Simulation summary

According to RPBE, the coincidence interface of tetragonal MoSi2(110) with Ti(0001) (matched at 4:9 surface cells, rotated by 0.1°, Ti strained by 2.8% and 2.5%) (remark: the same calculation in r2SCAN missed its lab check; an idealized interface) has a work of adhesion of 3.52 J/m².
At the r²SCAN + spin-orbit coupling + Boltzmann transport with a constant mean free path level, tetragonal MoNi4 (No. 87) (r2SCAN structure) (remark: the same calculation in r2SCAN missed its lab check) shows an apparent carrier density from the size of the mean Hall coefficient at 295 K of 7.31 ×10²² cm⁻³ and a Hall mobility at 295 K per nm of mean free path of 0.782 cm²/(V s).
According to DFT-PBEsol, wurtzite AlN with Zn on 8.33% of the cation sites and V on 4.17% of the cation sites (stress-free, one quasi-random Al42Zn4V2N48 cell, single domain) (remark: the same calculation in r2SCAN+rVV10 missed its lab check) has a piezoelectric constant d33 of 6.2 pm/V, a piezoelectric constant d31 of -2.6 pm/V, a piezoelectric constant d15 of -3.1 pm/V and a piezoelectric constant d33,f of a clamped film (along c) of 4.52 pm/V.
According to DFT (LDA), layered hexagonal (held flat) Al0.75Sc0.25N with Ga on 8.33% of the cation sites (clamped to the wurtzite phase's (0001) plane at +1% biaxial strain, one quasi-random Al32Sc12Ga4N48 cell) (remark: not checked against measurements) has a lattice constant a of 3.236 Å and a lattice constant c of 4.398 Å.